First-principles data

Calculations on R-3m Pt3Te4(0001) on Im-3m Ta(111) with r2SCAN+rVV10 yield a separation work of 2.30 J/m^2, a minimum atom–atom distance between film and substrate of 2.68 Å and a Φ(Pt<sub>3</sub>Te<sub>4</sub>) − Φ(Ta) of 0.860 eV.